Calculated properties

RPBE//r2SCAN+rVV10 run on Br/ZrN(100) with 9.5 Br atoms nm⁻² adsorbed on the originally clean surface, removal of one surface atom as ZrBr4(g), 0.84 nm² supercell (remark: not checked against measurements; an upper bound) finished: E_removal (easiest site found, any ligands from the surface) = -0.85 eV
HSE06-D3(BJ)//r2SCAN+rVV10 run on dimerized Si0.5Ge0.5(100)-(2×1) with all dimer atoms singly capped by hydrogen, etch step F2(g) → 2 F (together on its neighbour Si), with the surface's Si-Si and Si-Ge parted, and Si-Ge formed (the first reaction of F2 near the Si-Si back bond of (*Ge)(*GeH)(*Si)SiH), near the site: one Si that starts bonded to Si at 2.36, Si at 2.36, Si at 2.39 and Ge at 2.41 Å, 1.22 nm² cell (remark: not checked against measurements; one random arrangement of the alloy) finished: product energy minus the sum of the isolated reactant energies = -5.76 eV
transition-state theory with Eckart tunneling on PBE0-D3(BJ)//ωB97X-D3(BJ) run on gas-phase proton-transfer reaction SiHCl2F + HF → SiCl2F2 + H2 (remark: the same calculation in ωB97M-V missed its lab check on rates) finished: log10 of the high-pressure-limit rate constant (cm³ molecule⁻¹ s⁻¹) at 100 °C = -31.0, log10 of the high-pressure-limit rate constant (cm³ molecule⁻¹ s⁻¹) at 200 °C = -27.3, log10 of the high-pressure-limit rate constant (cm³ molecule⁻¹ s⁻¹) at 300 °C = -24.9, log10 of the high-pressure-limit rate constant (cm³ molecule⁻¹ s⁻¹) at 400 °C = -23.1
HSE06 run on o-HfO2 (Pca2_1, orthorhombic), substitutional In impurity at the Hf site (In_Hf), charge 0, spin 1/2, about C1 symmetry, nucleus: In with 7 O at 2.07 to 2.47 Å, part of the defect, 2.47 Å from the atom with the most spin (remark: a lower, rearranged state exists; the electron may be partly the host's own; the isotropic part lacks core polarization) finished: smallest-magnitude principal value of the ¹¹⁵In hyperfine tensor = -96.0 MHz, indium-115 hyperfine tensor eigenvalue with the second-largest absolute value = -103 MHz, A(¹¹⁵In) principal value (largest in magnitude) = -104 MHz
r²SCAN run on single interstitial Ta atom in a-NbN, relaxed from the largest voids, site-averaged (remark: not checked against measurements; a learned potential made the glass; the glass settled further at some sites) finished: formation energy in the Ta-rich limit (bulk Ta reference) = 0.06 eV
r2SCAN with half a core hole run on non-crystalline Ga-Zn oxide of metal composition Ga:Zn = 1:1, mean spectrum of 64 random O atoms, no defects present, broadening width 1 eV, energy scale anchored to the peak measured in ZnO (remark: not checked against measurements; a learned potential made the glass) finished: σ_abs at the only O K-edge peak = 1.08 Mb
HSE06 run on C-type Y2O3, substitutional Cl impurity at the O site (Cl_O), net magnetization 0 μB (q = +1), 1 μB (q = 0) finished: (1+/0) donor level above the valence band = 4.88 eV, (1+/0) donor level below the conduction band = 0.77 eV
HSE06 run on α-Al2O3, Ta interstitial (Ta_i), charge +2, spin 1/2, about Ci symmetry, nucleus: Ta with 6 O at 2.08 to 2.11 Å and 2 Al at 2.33 Å, part of the defect and with the most spin (remark: this charge is never the stable one) finished: ∫(ρ↑ − ρ↓) dV over the atom's Voronoi cell = 0.679 electrons, site-projected net spin of s character (PAW sphere) = 0.071 electrons, integrated d spin density inside the atomic PAW sphere = 0.692 electrons, f-electron spin density integrated over the atomic PAW sphere = 0.001 electrons
RPBE on r2SCAN geometries run on Ni2Al3 (P-3m1), dissolved Nb, rich limits set by the pure elements or spontaneous vacancies, ignoring other compounds (remark: the same calculation in r2SCAN missed its lab check; this route is in doubt) finished: equilibrium activation energy for diffusion by the Al vacancy mechanism, relative to its most stable site (Ni-rich limit) = 2.28 eV, Q (V_Al mechanism, equilibrium, Al-rich, from the most stable site) = 3.27 eV
PBEsol on HSE06 geometries run on tetragonal ZrSiO4 (I4_1/amd, tetragonal), Al-H pair (Al_Si–H_i), charge -1, spin 1/2, about C1 symmetry, nucleus: Al with 4 O at 1.71 to 1.78 Å, part of the defect, 3.86 Å from the atom with the most spin (remark: this charge is never the stable one) finished: e²qQ/h of ²⁷Al = -11.7 MHz, ∫(ρ↑ − ρ↓) dV over the atom's Voronoi cell = 0.000 electrons
HSE06 run on BN (F-43m), Si on B's site next to a vacancy of B, charge +1, spin 3/2, about Cs symmetry, nucleus: B with 4 N at 1.53 to 1.58 Å, 1.53 Å from the atom with the most spin (remark: in a test radical the isotropic part was over 25% off the all-electron value) finished: ¹¹B Fermi contact term A_iso = -6.47 MHz, axial part b of the boron-11 hyperfine tensor (where A∥ = a + 2b) = 1.13 MHz
r2SCAN+rVV10//rev-vdW-DF2 run on HCOOH* dissociating to HCO* + OH* on Ir(211) carrying 1.6 preadsorbed (Cp) per square nanometre, supercell area of 1.82 nm² (remark: the same calculation in rev-vdW-DF2 missed its lab check on clean surfaces' barriers; the clean surface's cell may differ in width) finished: difference in gas-referenced transition-state energy between the covered and clean surfaces (covered − clean) = 0.00 eV
r2SCAN+rVV10 run on ZnF2(110) with one added ZnF2 unit, reaction Zn* + 2 F* + 2 HBr(g) → ZnBr2(g) + 2 HF(g) at the added Zn atom (originally bonded to 5 F), 1.65 nm² cell (remark: this method missed its lab check on which materials etch) finished: total reaction energy per atom removed = 0.91 eV
LAK on r2SCAN geometries run on amorphous oxide with a metal composition of In:Ga:Zn = 5:1:6, O atom (bonded to 4 In; 2.89 Å from the defect) at an O vacancy holding one H (charge +1; as H on metal; the missing O was bonded to 2 In and 2 Zn; nearest metals Zn at 1.7 Å, In at 2.0 Å, In at 2.6 Å, Zn at 2.8 Å and Zn at 3.0 Å) (remark: such values missed their lab check; a learned potential made the glass; the sign means little, as η is near 1) finished: ¹⁷O QCC (C_Q) = -3.15 MHz
RPBE//rev-vdW-DF2 run on reaction (MeCp)* → cyclo[C(CH2)CHCHCHCH]* + H* on Hf/N-terminated HfN(100) finished: energy barrier for the surface reaction from the adsorbed initial state = 1.29 eV
RPBE run on Ti/Ru(0001) (single adatom, B step, triangular microfacet) (remark: the same calculation in r2SCAN+rVV10 missed its lab check on metal adatoms) finished: adsorption energy at the step foot, relative to the free atom (negative = bound) = -5.885 eV